{"compound": "HfRe2S3Se3", "system": "sheet", "method": "PBEsol", "remark": "doubtful", "electron affinity [eV]": 4.61}
{"compound": "(101̄0) rhombohedral Pb₄S₃Se surface", "space_group": "R3̄m", "system": "6.1 Å film", "method": "PBEsol", "electron affinity [eV]": 4.20}
{"compound": "BiSbSe2Te", "space_group": "R3m", "system": "sheet, 1 layer", "method": "PBE+D3(BJ)", "remark": "doubtful", "electron affinity [eV]": 4.87}
{"compound": "(010) monoclinic Al₂GeSiO₇ surface", "space_group": "Cm", "system": "7.9 Å film", "method": "PBE+D3(BJ)", "electron affinity [eV]": 4.47}